DFT results

ZrTaCrC (P$\bar{6}$m2) was studied in TPSS, where its net spin moment equals 0.26 μ_B/atom.